Calculated properties

Within rev-vdW-DF2, Mo(C2H4)F4 adsorbed on Mo(110) (remark: some starts fell apart, so it may be short-lived) is found to have a shortest adsorbate-surface Mo-Mo bond length of 2.57 Å, a shortest C–Mo bond length between adsorbate and surface of 2.31 Å, a shortest H–Mo bond length between adsorbate and surface of 2.04 Å, a shortest F–Mo bond length between adsorbate and surface of 2.12 Å, a longest C-H bond length in the adsorbate of 1.15 Å and a d(Mo–C) in the adsorbate of 2.30 Å.